Simulation summary

formula, space group, case, functional, remark, result
InGaAl₂O₆, Cm, "neutral Al vacancy (V_Al) (6-fold site), supercell of 30 atoms", DFT-PBEsol, -, mean outward relaxation of the nearest neighbours around the defect 0.290 Å; displacement d_max of the most displaced host atom 0.470 Å
FeI2, P-3m1, "neutral I vacancy, 24-atom cell", rev-vdW-DF2, -, mean outward relaxation of the nearest neighbours around the defect 0.713 Å; displacement d_max of the most displaced host atom 0.893 Å
platinum, I4/mmm, "neutral lattice vacancy (V_Pt), 27-atom supercell at -1% (001) epitaxial strain", DFT-PBE, -, mean outward relaxation of the nearest neighbours around the defect -0.063 Å; displacement d_max of the most displaced host atom 0.067 Å
MgPb₃Se₄, R3̄m, "neutral Mg vacancy (V_Mg), supercell of 32 atoms", DFT-r2SCAN, -, mean outward relaxation of the nearest neighbours around the defect 0.136 Å; displacement d_max of the most displaced host atom 0.152 Å
MgAg₃, I4/mmm, "neutral antisite Mg on the Ag sublattice (Mg_Ag) (site 1 of 2), supercell of 32 atoms", DFT-PBEsol, -, mean outward relaxation of the nearest neighbours around the defect 0.017 Å; displacement d_max of the most displaced host atom 0.095 Å
In2AlGaO6, R3, "neutral Al vacancy, 40-atom cell", DFT-PBEsol, -, mean outward relaxation of the nearest neighbours around the defect 0.194 Å; displacement d_max of the most displaced host atom 0.233 Å
Mg₄SnSiO₈, F4̄3m, "neutral antisite Sn on the Mg sublattice (Sn_Mg), supercell of 28 atoms", DFT-PBE, -, mean outward relaxation of the nearest neighbours around the defect 0.159 Å; displacement d_max of the most displaced host atom 0.419 Å
SnSi₅, P3m1, "neutral Si vacancy (V_Si) (site 5 of 5), supercell of 24 atoms", DFT-PBEsol, -, mean outward relaxation of the nearest neighbours around the defect -0.348 Å; displacement d_max of the most displaced host atom 0.422 Å
Cr2Se3, R-3, "neutral Cr vacancy (site 3 of 3), 30-atom cell", DFT-PBEsol, -, mean outward relaxation of the nearest neighbours around the defect -0.066 Å; displacement d_max of the most displaced host atom 0.197 Å
magnesium ferrite, I4₁/amd, "neutral antisite Mg on the Fe sublattice (Mg_Fe), supercell of 28 atoms", DFT-PBEsol, -, mean outward relaxation of the nearest neighbours around the defect 0.055 Å; displacement d_max of the most displaced host atom 0.131 Å
ordered W₀.₅Mo₀.₅Si₂, C2/m, "neutral Si vacancy (V_Si) (next to 3 Mo, 5 Si and 2 W), supercell of 36 atoms", DFT-PBEsol, -, mean outward relaxation of the nearest neighbours around the defect -0.029 Å; displacement d_max of the most displaced host atom 0.142 Å
Ru2Pt, Immm, "neutral Pt-on-Ru antisite, 27-atom cell", DFT-r2SCAN, -, mean outward relaxation of the nearest neighbours around the defect 0.034 Å; displacement d_max of the most displaced host atom 0.048 Å
TaNbV2O10, Pm, "neutral O vacancy (site 8 of 8), 28-atom cell", DFT-PBE, -, mean outward relaxation of the nearest neighbours around the defect 0.333 Å; displacement d_max of the most displaced host atom 0.358 Å
ordered MgTe₀.₂₅Se₀.₇₅, P4̄3m, "neutral Mg vacancy (V_Mg), supercell of 32 atoms", DFT-r2SCAN, -, mean outward relaxation of the nearest neighbours around the defect -0.076 Å; displacement d_max of the most displaced host atom 0.431 Å
ordered Ag₂S₀.₅Se₀.₅, Amm2, "neutral antisite Ag on the Se sublattice (Ag_Se), supercell of 24 atoms", DFT-PBE, -, mean outward relaxation of the nearest neighbours around the defect -0.025 Å; displacement d_max of the most displaced host atom 0.758 Å
W4GeSi7, Amm2, "neutral Si vacancy (site 1 of 5), 24-atom cell", DFT-PBE, -, mean outward relaxation of the nearest neighbours around the defect -0.033 Å; displacement d_max of the most displaced host atom 0.181 Å
TiMoSe₂Te₂, P6̄m2, "neutral Te vacancy (V_Te), supercell of 24 atoms", rev-vdW-DF2, -, mean outward relaxation of the nearest neighbours around the defect 0.294 Å; displacement d_max of the most displaced host atom 0.597 Å
InTiF4, P-43m, "neutral Ti vacancy, 24-atom cell", DFT-PBEsol, -, mean outward relaxation of the nearest neighbours around the defect 2.220 Å; displacement d_max of the most displaced host atom 2.220 Å
hexagonal rhenium diboride, P6₃/mmc, "neutral antisite B on the Re sublattice (B_Re), supercell of 54 atoms", DFT-r2SCAN, -, mean outward relaxation of the nearest neighbours around the defect 0.015 Å; displacement d_max of the most displaced host atom 0.087 Å
PtPd₂Ni₃Si₃, Amm2, "neutral Pd vacancy (V_Pd), supercell of 36 atoms", DFT-PBEsol, -, mean outward relaxation of the nearest neighbours around the defect -0.025 Å; displacement d_max of the most displaced host atom 0.140 Å
ordered Ge₀.₇₅Si₀.₂₅, P6̄m2, "neutral Ge vacancy (V_Ge) (site 3 of 3), supercell of 32 atoms", DFT-r2SCAN, -, mean outward relaxation of the nearest neighbours around the defect -0.127 Å; displacement d_max of the most displaced host atom 0.222 Å
TiMo₃S₄Se₄, Pmm2, "neutral Mo vacancy (V_Mo) (site 1 of 3), supercell of 24 atoms", r²SCAN+rVV10, -, mean outward relaxation of the nearest neighbours around the defect 0.100 Å; displacement d_max of the most displaced host atom 1.029 Å
ordered Si₀.₅Sn₀.₅, P3m1, "neutral antisite Si on the Sn sublattice (Si_Sn), supercell of 36 atoms", DFT-PBE, -, mean outward relaxation of the nearest neighbours around the defect -0.189 Å; displacement d_max of the most displaced host atom 0.203 Å
Tl3Al3P3SbAs2, P31m, "neutral As vacancy, 36-atom cell", DFT-PBEsol, doubtful, mean outward relaxation of the nearest neighbours around the defect -0.045 Å
HfWO₅, Pm, "neutral O vacancy (V_O) (site 4 of 5), supercell of 28 atoms", DFT-PBE, -, mean outward relaxation of the nearest neighbours around the defect 0.248 Å; displacement d_max of the most displaced host atom 1.084 Å
ordered ZrS₁.₅Se₀.₅, P3m1, "neutral S vacancy (V_S) (site 2 of 3), supercell of 24 atoms", PBE+D3(BJ), -, mean outward relaxation of the nearest neighbours around the defect 0.075 Å; displacement d_max of the most displaced host atom 0.079 Å
W₂Mo₂S₇Se, Pm, "neutral antisite W on the Mo sublattice (W_Mo) (next to 6 S), supercell of 24 atoms", PBE+D3(BJ), -, mean outward relaxation of the nearest neighbours around the defect 0.001 Å; displacement d_max of the most displaced host atom 0.006 Å
In4GaAs4Sb, Cm, "neutral As vacancy (site 3 of 4), 30-atom cell", DFT-PBEsol, -, mean outward relaxation of the nearest neighbours around the defect -0.325 Å; displacement d_max of the most displaced host atom 0.527 Å
InGa₂Al₃N₆, Cm, "neutral Al vacancy (V_Al) (site 2 of 3), supercell of 36 atoms", DFT-r2SCAN, -, mean outward relaxation of the nearest neighbours around the defect 0.231 Å; displacement d_max of the most displaced host atom 0.316 Å
hexagonal Ge2Bi2Te5, P-3m1, "neutral Te vacancy (next to 6 Ge), 36-atom cell", r²SCAN+rVV10, -, mean outward relaxation of the nearest neighbours around the defect -0.054 Å; displacement d_max of the most displaced host atom 0.156 Å
ordered Sn₀.₃₇₅Si₀.₆₂₅, P1, "neutral Si vacancy (V_Si) (site 1 of 5), supercell of 32 atoms", DFT-PBEsol, -, mean outward relaxation of the nearest neighbours around the defect -0.367 Å; displacement d_max of the most displaced host atom 0.922 Å
ordered Hf₀.₅Zr₀.₅O₂, Cmmm, "neutral O vacancy (V_O) (next to 2 Hf and 1 Zr), supercell of 24 atoms", DFT-PBE, -, mean outward relaxation of the nearest neighbours around the defect -0.015 Å; displacement d_max of the most displaced host atom 0.072 Å